Calculated properties

The (0001) surface plane of hexagonal Zr6MnGe2 (zirconium manganese germanide) (P-62m, hexagonal) (Zr3Ge2-terminated, with Zr3Mn beneath) was studied in r²SCAN, where its vacuum work function equals 3.49 eV.
Rb2Pd3Se4 (Fddd) was studied in r2SCAN+rVV10 with HSE06 band edges (remark: only lower bounds), where its p-type pinning energy E_pin(p) − E_VBM equals -0.77 eV and its E_C − E_F at the n-type dopability limit equals -0.33 eV.
N substituting for O in monoclinic Ca5ZnO6 (calcium zinc oxide) (C2/m, monoclinic) (8j, frac. coords. 0.24 0.34 0.75) was studied in HSE (remark: further charges may be stable), where its trap level E_t − E_v (0/3+) equals 1.64 eV, its trap depth E_c − E_t (0/3+) equals 3.51 eV, its trap level E_t − E_v (−/0) equals 2.19 eV and its trap depth E_c − E_t (−/0) equals 2.95 eV.
Within r2SCAN+U+rVV10, MnHCl4 (C2/c) is found to have a single-layer thickness (outermost atoms, center to center) of 5.26 Å, a d_interlayer (bulk) of 8.57 Å and a nearest atom-pair distance across the interlayer gap of 3.55 Å.
Sb substituting for Ge in orthorhombic TlLaGeSe4 (Pbca, orthorhombic) was studied in HSE, where its trap level E_t − E_v (−/+) equals 1.19 eV and its trap depth E_c − E_t (−/+) equals 0.80 eV.
Within r²SCAN, a random substitutional alloy of ZrPd0.25Ir0.75Ge (Pnma, orthorhombic) is found to have an enthalpy of mixing of 11.1 meV/atom, an interaction parameter Ω of 0.177 eV per shared site, a ρ of 10.99 g/cm3 and a relative excess volume V^E/V_Vegard of -0.1 %.
Within r²SCAN, the (100) surface plane of tetragonal Cu2As (copper arsenide) (P4/nmm, tetragonal) (terminated by half a layer of Cu2As, with Cu2As beneath) is found to have an outward displacement of the outermost As atoms relative to the slab centre of -0.04 Å.
The (11-21) surface plane of hexagonal Zr3NiRhPdAl3 (P-6, hexagonal) (NiAl-terminated, with Zr beneath) was studied in r²SCAN, where its vacuum work function equals 4.29 eV.